[r2SCAN] WZrO4 in Pmn2_1: magnetic moment = 0.00 μB per atom
[r2SCAN] wurtzite BeSe: magnetic moment = 0.00 μB per atom
[r2SCAN+rVV10] NiCoTe3 in Imma: magnetic moment = 0.00 μB per atom
[r2SCAN] YSrO2 in P2_1/m: magnetic moment = 0.00 μB per atom
[r2SCAN+rVV10] CrMnZnTe3 in P3m1: magnetic moment = 0.08 μB per atom
[r2SCAN+rVV10] Mg3Sb4S9 in C2/m: magnetic moment = 0.00 μB per atom
[r2SCAN] IrAu3OF4 in P-1 (remark: the magnetic order is undecided): magnetic moment = 0.05 μB per atom
[r2SCAN] TiWN3 in Imm2: magnetic moment = 0.00 μB per atom